Simulation summary

Formula; Space group; System; Functional; Remark; Bulk modulus [GPa]
YGaH6; Fm-3m; -; SevenNet-0 (machine-learned potential); -; 28
TiAg6Al; Pmm2; -; EAM (force field); -; 102
BaLuTe2F; P4/mmm; -; PBEsol; -; 52
Ni2AuIn4; R-3m; -; r2SCAN; -; 92
Mg2Ge2P3As; Amm2; P1-ordered, unlike-pair fraction 50%; PET-MAD-S 1.6 (machine-learned potential); -; 56
NaLaRu2O6; P4/mmm; -; SevenNet-l3i5 (machine-learned potential); -; 169
Zr2FeAs2; P63/mmc; -; SevenNet-l3i5 (machine-learned potential); doubtful: it relaxed to a cell whose proportions differ from the given one's by over 8%; 143
LiRhSe2; P-3m1; -; PET-OMAD-S (machine-learned potential); -; 60
RbLiPtF6; P312; -; r2SCAN; -; 29
Mg2ZrAu; I4/mmm; -; PET-OMat-S (machine-learned potential); -; 77
NiIr7; I4/mmm; -; MACE-MPA-0 (machine-learned potential); -; 389
ytterbium(II) chloride (YbCl2); Pnnm; -; r2SCAN; -; 29
C4H5NO4S; P-1; -; rVV10; -; 14
BeFeSi; I4mm; -; PBEsol; -; 213
CaIn; Pm-3m; -; HSE06; -; 35
Zr10PdPt; C2/m; -; PET-OMAD-S (machine-learned potential); -; 92